Compound, System, Method, Remark, Result
first intermediate in the aqueous cleavage of the Ge-Ge bond of Ge(OH)2F-GeH3 (a cluster model of germanium) by HF, "3 further explicit waters, etchant at 1 mol/L, associative path; at this point: adduct", ωB97M-V/SMD//B3LYP-D4, -, Wiberg bond index of the Ge–Ge bond to the leaving group 0.91; partial charge on the central Ge from IAO population analysis 1.42 e; IAO-derived partial atomic charge on the Ge being displaced 0.29 e
amorphous In-Ga mixed oxide with a molar In-to-Ga ratio of 1:2, "O atom (bonded to 3 Ga at 1.92 to 2.09 Å), quenched sample no. 5, free of defects", LAK on r²SCAN geometries, such values missed their lab check; a learned potential made the glass, ¹⁷O quadrupole coupling constant (C_Q) -3.17 MHz
baddeleyite (ZrO₂), "Ir_Zr center, charge 0, spin 1/2, about C1 symmetry, nucleus: Zr with 7 O at 2.05 to 2.26 Å, 3.2 Å from the atom with the most spin", r²SCAN on HSE06 geometries, hardly checked against measurements for such a metal; the isotropic part is numerically unsure by about 3 MHz; the isotropic part lacks core polarization; in a test radical the isotropic part was over 25% off the all-electron value, ⁹¹Zr isotropic hyperfine coupling constant -15.7 MHz
bare TiN(100), "C atom (in C9H24HfN3; bonded to 3 H and N; one of 3 alike) of the adsorbed product of the step Hf(NEtMe)4 → Hf(NEtMe)3* + NEtMe*, coverage 0.86 per nm²", RPBE ΔSCF on r²SCAN+rVV10 geometries, not checked against measurements; the product may have lower forms; the hole is probably overscreened in this small cell, "core-level C 1s binding-energy shift (relative to C bonded to 3 H and N in gaseous Hf(NEtMe)4, a mean over 4 such atoms, after adding the adsorbate-free surface's work function) -1.48 eV"
diamond cubic Si, "nearest-neighbor Pt_Si–S_Si pair, N↑ − N↓ equivalent to 1 μB at q = +1 and 2 μB at q = 0", DD-r²SCAN, the spin is unsure; such values missed their lab check, "Franck–Condon energy E_FC in final charge state +1, from the ground-state geometry of initial charge state 0 0.12 eV; HR factor, q = +1, starting at the q = 0 geometry 5.5; effective phonon energy ħΩ in charge state +1, along the +1/0 configuration coordinate 22 meV; Franck–Condon energy E_FC in final charge state 0, from the ground-state geometry of initial charge state +1 0.12 eV; HR factor, q = 0, starting at the q = +1 geometry 5.4; effective phonon energy ħΩ in charge state 0, along the +1/0 configuration coordinate 21 meV"
vacant O site near the interface of orthorhombic-phase Hf₀.₅Zr₀.₅O₂(100) on amorphous Al₂O₃, "distance to interface 2 = 3.9 Å, in a-Al₂O₃, Al coordination number 3", DFT-HSE06, one site in one model; this method missed its lab check, "isotropic HFCC (27Al) of the atom with the largest spin population, charge state +1 123.8 MHz"
pristine (100) face of MgO, "ordered monolayer of the thiol C18H38S (R-SH → RS* + H*, R = octadecyl, H* on a surface anion), 2-molecule cell, 4.55 molecules/nm²", r²SCAN+rVV10 on rev-vdW-DF2 geometries, "not checked against measurements; protons moved, so the layer isn't quite the equation's product", "per-molecule reaction energy ΔE_r (from the uncoated surface and gaseous reactant, ΔE_r < 0 favorable) -2.14 eV"
ZB GaAs, "nearest-neighbor C_As–V_As pair, charge +1, spin 1/2, about Cs symmetry, nucleus: Ga with 4 As at 2.45 to 2.47 Å, 3.99 Å from the atom with the most spin", DFT-HSE06, this charge is never the stable one; the isotropic part lacks core polarization, ⁶⁹Ga A-tensor eigenvalue of least magnitude 42.6 MHz; ⁶⁹Ga A-tensor eigenvalue of intermediate magnitude 43.6 MHz; ⁶⁹Ga principal hyperfine coupling constant (largest in magnitude) 55.1 MHz